Calculated properties

Task: estimate the DFT (r2SCAN) result for Hf2ZnCaN4 in Cmcm, orthorhombic.
Answer: electrons per atom (filled shells, Zn 3d) 9.9, band centre from the valence band top (filled shells, Zn 3d) -6.67 eV, electrons per atom (filled shells, Hf 5d) 2.1, band centre from the valence band top (filled shells, Hf 5d) -3.45 eV, electrons per atom (filled shells, N 2p) 4.4 and band centre from the valence band top (filled shells, N 2p) -2.73 eV

Q: What does DFT (r2SCAN) give for RhMg2Sr in Cmcm, orthorhombic?
A: The electrons per atom (filled shells, Rh 4d) is 9.1 and the band centre from the Fermi level (filled shells, Rh 4d) is -1.87 eV.

Task: estimate the DFT (r2SCAN) result for TaSb3O8 in Pc, monoclinic.
Answer: electrons per atom (filled shells, O 2p) 5.0 and band centre from the valence band top (filled shells, O 2p) -3.03 eV

Q: What does r²SCAN+rVV10 give for In2ZnCl2F2 in C2/m, monoclinic?
A: The electrons per atom (filled shells, Cl 3p) is 5.6, the band centre from the valence band top (filled shells, Cl 3p) is -3.65 eV, the electrons per atom (filled shells, F 2p) is 5.6 and the band centre from the valence band top (filled shells, F 2p) is -5.52 eV.

Task: estimate the DFT (r2SCAN) result for Y3Ge2S in Immm.
Answer: electrons per atom (filled shells, S 3p) 4.7 and band centre from the Fermi level (filled shells, S 3p) -4.09 eV

Task: estimate the DFT (r2SCAN) result for Ni2ZnGa4 in R-3m.
Answer: electrons per atom (filled shells, Ni 3d) 8.9, band centre from the Fermi level (filled shells, Ni 3d) -2.21 eV, electrons per atom (filled shells, Zn 3d) 9.9, band centre from the Fermi level (filled shells, Zn 3d) -7.37 eV, electrons per atom (filled shells, Ga 4s) 1.2 and band centre from the Fermi level (filled shells, Ga 4s) -6.39 eV

Q: What does r²SCAN+rVV10 give for Ca3SbTe in Cmce, orthorhombic?
A: The electrons per atom (filled shells, Te 5p) is 5.4 and the band centre from the valence band top (filled shells, Te 5p) is -3.84 eV.

Task: estimate the r²SCAN+rVV10 result for C9H7FO in P-1, triclinic.
Answer: electrons per atom (filled shells, C 2p) 2.8, band centre from the valence band top (filled shells, C 2p) -4.72 eV, electrons per atom (filled shells, H 1s) 0.7, band centre from the valence band top (filled shells, H 1s) -5.43 eV, electrons per atom (filled shells, O 2p) 4.6 and band centre from the valence band top (filled shells, O 2p) -3.08 eV

Task: estimate the DFT (r2SCAN) result for Au5Ba4Ge3 in Cm, monoclinic.
Answer: electrons per atom (filled shells, Ge 4p) 3.5 and band centre from the Fermi level (filled shells, Ge 4p) -2.34 eV

Task: estimate the DFT (r2SCAN) result for Sc2ErK3S6 in C2/m, monoclinic.
Answer: electrons per atom (filled shells, K 3p) 6.0, band centre from the valence band top (filled shells, K 3p) -13.11 eV, electrons per atom (filled shells, Er 5d) 1.8, electrons per atom (filled shells, Sc 3d) 1.5, electrons per atom (filled shells, S 3p) 5.0 and band centre from the valence band top (filled shells, S 3p) -1.71 eV

Task: estimate the r²SCAN+rVV10 result for Nb3SeI6Cl in P3m1, trigonal.
Answer: electrons per atom (filled shells, Cl 3p) 5.5 and band centre from the valence band top (filled shells, Cl 3p) -3.77 eV

Task: estimate the DFT (r2SCAN) result for Cu4Zr3Ge4 in Immm, orthorhombic.
Answer: electrons per atom (filled shells, Ge 4p) 3.3 and band centre from the Fermi level (filled shells, Ge 4p) -3.94 eV